First-principles data

AcInSi (I41md, #109) was studied in r²SCAN, where its density equals 7.35 g/cm³, its cohesive energy equals 4.11 eV/atom and its states at Fermi level equals 0.287 per eV per atom. KIn3Cl4 (P21/m) was studied in r2SCAN+rVV10, where its density equals 3.75 g/cm³, its energy above competing phases equals 51 meV/atom and its cohesive energy equals 3.06 eV/atom. Within r2SCAN+rVV10, Ba2Sr2Mo3O10 (I4/mmm, #139) is found to have a largest atomic moment of 0.86 μB, a magnetisation of 0.00 T and a size of the spin polarisation at Fermi level of 0.0 %. Within our DFT code (PBEsol), Si: silicon with 2 P added and 3 Si removed, in charge state +1, structure 023dbc is found to have an energy from the start of -0.86 eV. YNiRuGe2 (I-4m2, #119) was studied in r²SCAN, where its density equals 7.84 g/cm³, its energy above competing phases equals 26 meV/atom, its cohesive energy equals 5.25 eV/atom and its states at Fermi level equals 0.45 per eV per atom. Within HSE06+D3, CuZn2TeI3 (Pmm2, #25) is found to have a volume of 30 Å³/atom. Within vdW-DF-cx, RhTeCl (P-3m1, #164) is found to have a volume of 23 Å³/atom. Within PBE, the Th2Ga(112) surface (I4/mcm, #140) is found to have a surface energy of 1.2 J/m2. Within r²SCAN, NiRhBi2 (P-3m1, #164) is found to have a volume of 20 Å³/atom. Within r2SCAN+rVV10, Tl2BiCu3Se4 (P-1) is found to have a volume of 24 Å³/atom. Within HSE06 defect energies in mass action, a crystal of WSe2 with niobium doping of 10^20.52 per cm³, thermally annealed at 1050 °C following 1100 °C growth at anion share 0.65 under hydrogen at 10^0 bar is found to have a log10 of the holes per cm³ of 20.52, a log10 of the solubility per cm³ of 21.05 and a supersaturation of -0.343 eV. the CuAlSiTe4(001) surface (I-4, #82) (against: TiO2) was studied in HSE06, with the vacuum from r2SCAN+rVV10, where its ionisation energy by HSE06 equals 4.92 eV and its electron affinity by HSE06 equals 3.82 eV. ScNi3H (Pm-3m, #221) was studied in r²SCAN, where its formation energy equals -0.3 eV/atom. Within r2SCAN+rVV10, the Na2PtGa(111) surface (F-43m, #216) is found to have a surface energy of 0.3 J/m2. the CsAu5Sn4(0001) surface (P-3m1, #164) was studied in PBE, where its work function equals 1.3 eV. Ge: germanium with 1 As added and 2 Ge removed, in charge state +1, structure 3122b0 was studied in our DFT code (PBEsol), where its energy from the start equals 0.00 eV. Within r²SCAN, the neutral O vacancy (VO) in BaCuB2O5 (C2, #5) (in the oxygen-rich limit) is found to have a formation energy of 4.5 eV. Within r²SCAN, CsHoAl4C4 (P-3m1, #164) (remark: 4f moments left out) is found to have a net magnetic moment of 0.0 μB/atom. Within PBE barriers and bonds in kinetic Monte Carlo, Al/Al(100) at 270 K and 0.17 ML/s is found to have a log10 of the islands per cm² of 12.64 and a seed left bare at 1 ML of 3.10 %. Within r²SCAN, AcRuSi3 (I4mm, #107) is found to have a formation energy of -0.6 eV/atom. A He interstitial defect (He_i) in Mn5Si3-type pentaniobium trisilicide was studied in r²SCAN, where its binding energy of one added He atom equals -2.06 eV, its volume that one added He atom takes up equals 3.8 Å³ and its change of the cell's net moment with one He atom added equals 0.00 μB. LaMg2Pd (Cmcm) was studied in r²SCAN, where its volume equals 24 Å³/atom. Cd2(PO4)(OH) (P-1, #2) (gap: HSE06, wavelength: 589, thickness: 500) was studied in an independent-particle absorption spectrum (r2SCAN+rVV10, shifted to HSE06's gap), where its Abbe number equals 50.2. ThPd3Al2 (P6/mmm) was studied in r²SCAN, where its formation energy equals -0.8 eV/atom. sodium nitrite (Imm2, #44) was studied in r2SCAN+rVV10, where its formation energy equals -1.0 eV/atom. When it is measured, the formation enthalpy is -85.06 kcal/mol, or -0.9221 eV/atom. Within PBE, hexagonal antiperovskite LiBa3N is found to have a volume of 41 Å³/atom. LiLu2Pd (Fm-3m, #225) was studied in r²SCAN, where its net magnetic moment equals 0.0 μB/atom. Ru: the Ru(0001) surface with 1 Cl, 1 O and 2 H added, structure ebb8b1 was studied in our DFT code (PBEsol), where its energy from the start equals -0.25 eV. Pb4Bi3Te9 (R-3m, #166) was studied in r²SCAN, where its volume equals 36 Å³/atom. ScCoSb (Pnma, #62) was studied in r²SCAN, where its net magnetic moment equals 0.3 μB/atom. Within VASP (r2SCAN) with the Fermi model, a layer of silicon 20 nm thick, doped with 1×10²⁰ cm⁻³ arsenic on a substrate with 1×10¹⁸ cm⁻³ boron and annealed at 1000 °C for 20 s is found to have a drive-in of 14.5 nm, a sheet resistance of 533 Ω/sq, a slope at the junction of 1.96 nm/decade and an active dopant at the surface of 7.38 10¹⁹ cm⁻³. the diamond NV⁻ center under an applied strain of (+2, +2, −1)% was studied in r2SCAN hyperfine tensor, where its dipolar coupling b of ¹³C at C1 equals 28.5 MHz.